Simulation summary

At the DFT (PBEsol) level, cubic TiTaNbRh [F-43m] shows a Drude plasma energy (mean over directions) of 4.556 eV, a resistivity times mean free path, ρλ (mean over directions) of 10.88 10⁻¹⁶ Ω m², a Poisson's ratio (Hill average) of 0.327, a longitudinal speed of sound in a polycrystal of 5.280 km/s, a transverse speed of sound in a polycrystal of 2.679 km/s and an elastic Debye temperature of 356.4 K.
According to DFT (r2SCAN), hexagonal Pd5Cu [P-62m] has a Drude plasma energy (mean over directions) of 3.901 eV, a Drude plasma energy (in the basal plane) of 4.032 eV, a Drude plasma energy (along c) of 3.625 eV, a resistivity times mean free path, ρλ (mean over directions) of 8.165 10⁻¹⁶ Ω m², a resistivity times mean free path, ρλ (in the basal plane) of 7.971 10⁻¹⁶ Ω m² and a resistivity times mean free path, ρλ (along c) of 8.582 10⁻¹⁶ Ω m².
According to DFT (PBEsol), CaNbP [P4/nmm] has a Drude plasma energy (mean over directions) of 3.424 eV, a Drude plasma energy (in the basal plane) of 3.769 eV, a Drude plasma energy (along c) of 2.599 eV, a resistivity times mean free path, ρλ (mean over directions) of 15.66 10⁻¹⁶ Ω m², a resistivity times mean free path, ρλ (in the basal plane) of 13.81 10⁻¹⁶ Ω m² and a resistivity times mean free path, ρλ (along c) of 21.38 10⁻¹⁶ Ω m².
At the DFT (LDA) level, hexagonal RhPd [P-6m2] (lattice parameters set to PtPd values) (remark: doubtful) shows a Drude plasma energy (mean over directions) of 6.111 eV, a Drude plasma energy (in the basal plane) of 6.230 eV, a Drude plasma energy (along c) of 5.865 eV, a resistivity times mean free path, ρλ (mean over directions) of 4.851 10⁻¹⁶ Ω m², a resistivity times mean free path, ρλ (in the basal plane) of 5.139 10⁻¹⁶ Ω m² and a resistivity times mean free path, ρλ (along c) of 4.363 10⁻¹⁶ Ω m².
According to DFT (PBEsol), RhPdO2 [R-3m] (remark: doubtful: two programs disagree under PBEsol) has a Drude plasma energy (mean over directions) of 3.301 eV and a resistivity times mean free path, ρλ (along c) of 2057 10⁻¹⁶ Ω m².
According to DFT (r2SCAN), tetragonal Mg3PtPd2 [P4/mmm] has a Drude plasma energy (mean over directions) of 6.891 eV, a Drude plasma energy (in the basal plane) of 6.274 eV, a Drude plasma energy (along c) of 7.983 eV, a resistivity times mean free path, ρλ (mean over directions) of 12.30 10⁻¹⁶ Ω m², a resistivity times mean free path, ρλ (in the basal plane) of 14.44 10⁻¹⁶ Ω m² and a resistivity times mean free path, ρλ (along c) of 9.497 10⁻¹⁶ Ω m².
According to DFT (r2SCAN), tetragonal MgScY [I4mm] has a Drude plasma energy (mean over directions) of 2.430 eV, a Drude plasma energy (in the basal plane) of 2.409 eV, a Drude plasma energy (along c) of 2.472 eV, a resistivity times mean free path, ρλ (mean over directions) of 22.36 10⁻¹⁶ Ω m², a resistivity times mean free path, ρλ (in the basal plane) of 23.46 10⁻¹⁶ Ω m² and a resistivity times mean free path, ρλ (along c) of 20.43 10⁻¹⁶ Ω m².
According to DFT (r2SCAN), GeSi2C2Sn [P3m1] (remark: doubtful) has a Drude plasma energy (mean over directions) of 2.496 eV, a Drude plasma energy (in the basal plane) of 2.768 eV and a Drude plasma energy (along c) of 1.837 eV.
At the DFT (r2SCAN) level, trigonal In2GaTe2Se [P-3m1] (biaxially strained by +1.5% in the (11-20) plane) shows a Drude plasma energy (mean over directions) of 5.655 eV, a resistivity times mean free path, ρλ (mean over directions) of 13.86 10⁻¹⁶ Ω m², an energy relative to the unstrained cell of 2.463 meV/atom and a mean in-plane stress, positive in tension of 1.117 GPa.
According to DFT (PBEsol), hexagonal BaGeAs [P-6m2] has a Drude plasma energy (mean over directions) of 4.617 eV, a Drude plasma energy (in the basal plane) of 5.016 eV, a Drude plasma energy (along c) of 3.689 eV, a resistivity times mean free path, ρλ (mean over directions) of 17.93 10⁻¹⁶ Ω m², a resistivity times mean free path, ρλ (in the basal plane) of 15.74 10⁻¹⁶ Ω m² and a resistivity times mean free path, ρλ (along c) of 24.86 10⁻¹⁶ Ω m².
According to DFT (PBEsol), tetragonal Cu4Si [I-42m] has a Drude plasma energy (mean over directions) of 4.073 eV, a Drude plasma energy (in the basal plane) of 3.991 eV, a Drude plasma energy (along c) of 4.233 eV, a resistivity times mean free path, ρλ (mean over directions) of 21.99 10⁻¹⁶ Ω m², a resistivity times mean free path, ρλ (in the basal plane) of 22.77 10⁻¹⁶ Ω m² and a resistivity times mean free path, ρλ (along c) of 20.57 10⁻¹⁶ Ω m².
According to DFT (PBEsol), cubic SrZn5 [F-43m] has a Drude plasma energy (mean over directions) of 6.697 eV and a resistivity times mean free path, ρλ (mean over directions) of 10.64 10⁻¹⁶ Ω m².
At the DFT (PBEsol) level, tetragonal LaTi2Si2N [I4/mmm] shows a Drude plasma energy (mean over directions) of 3.303 eV, a Drude plasma energy (in the basal plane) of 3.115 eV, a Drude plasma energy (along c) of 3.650 eV, a resistivity times mean free path, ρλ (mean over directions) of 14.78 10⁻¹⁶ Ω m², a resistivity times mean free path, ρλ (in the basal plane) of 15.96 10⁻¹⁶ Ω m² and a resistivity times mean free path, ρλ (along c) of 12.88 10⁻¹⁶ Ω m².
According to DFT (PBEsol), cubic Zr3TiC [Pm-3m] has a Drude plasma energy (mean over directions) of 3.705 eV, a resistivity times mean free path, ρλ (mean over directions) of 10.69 10⁻¹⁶ Ω m², a Poisson's ratio (Hill average) of 0.284, a longitudinal speed of sound in a polycrystal of 6.212 km/s, a transverse speed of sound in a polycrystal of 3.411 km/s and an elastic Debye temperature of 428.6 K.
According to DFT (r2SCAN), cubic MoNbV4 [F-43m] has a Drude plasma energy (mean over directions) of 3.289 eV and a resistivity times mean free path, ρλ (mean over directions) of 22.60 10⁻¹⁶ Ω m².
According to DFT (r2SCAN), hexagonal SrAlGa4 [P6/mmm] has a Drude plasma energy (mean over directions) of 6.920 eV, a Drude plasma energy (in the basal plane) of 7.877 eV, a Drude plasma energy (along c) of 4.420 eV, a resistivity times mean free path, ρλ (mean over directions) of 11.50 10⁻¹⁶ Ω m², a resistivity times mean free path, ρλ (in the basal plane) of 9.383 10⁻¹⁶ Ω m² and a resistivity times mean free path, ρλ (along c) of 20.92 10⁻¹⁶ Ω m².
According to DFT (PBEsol), rhombohedral Cu3S2 [R32] has a Drude plasma energy (mean over directions) of 2.750 eV, a Drude plasma energy (in the basal plane) of 2.830 eV, a Drude plasma energy (along c) of 2.583 eV, a resistivity times mean free path, ρλ (mean over directions) of 11.26 10⁻¹⁶ Ω m², a resistivity times mean free path, ρλ (in the basal plane) of 11.02 10⁻¹⁶ Ω m² and a resistivity times mean free path, ρλ (along c) of 11.76 10⁻¹⁶ Ω m².
According to DFT (PBEsol), cubic Sr4As [Pm-3m] (lattice parameters set to Ba4As values) has a Drude plasma energy (mean over directions) of 1.811 eV and a resistivity times mean free path, ρλ (mean over directions) of 27.82 10⁻¹⁶ Ω m².
At the DFT (r2SCAN) level, RhCu2Al3 [Cmmm] (remark: doubtful) shows a Drude plasma energy (mean over directions) of 5.536 eV.
According to DFT (PBEsol), cubic RhLiCu4 [F-43m] has a Drude plasma energy (mean over directions) of 3.856 eV, a resistivity times mean free path, ρλ (mean over directions) of 14.63 10⁻¹⁶ Ω m², a Poisson's ratio (Hill average) of 0.298, a longitudinal speed of sound in a polycrystal of 5.276 km/s, a transverse speed of sound in a polycrystal of 2.832 km/s and an elastic Debye temperature of 407.5 K.
At the DFT (PBEsol) level, orthorhombic TiMoGe [Pmm2] (remark: doubtful) shows a Drude plasma energy (mean over directions) of 1.906 eV.
According to DFT (PBEsol), cubic VRu3B [Pm-3m] has a Drude plasma energy (mean over directions) of 4.005 eV, a resistivity times mean free path, ρλ (mean over directions) of 13.23 10⁻¹⁶ Ω m², a Poisson's ratio (Hill average) of 0.235, a longitudinal speed of sound in a polycrystal of 7.327 km/s, a transverse speed of sound in a polycrystal of 4.313 km/s and an elastic Debye temperature of 611.9 K.
At the DFT (r2SCAN) level, rhombohedral Ga2TeSe [R-3m] (shear strain of +4.5% between the [11-20] and [1-100] directions) (remark: doubtful: the differences between the cells may be largely numerical noise or rounding) shows a Drude plasma energy (mean over directions) of 7.186 eV and a resistivity times mean free path, ρλ (mean over directions) of 10.40 10⁻¹⁶ Ω m².
At the DFT (PBEsol) level, orthorhombic LaScC [Pmmn] (remark: doubtful) shows a Drude plasma energy (mean over directions) of 2.506 eV.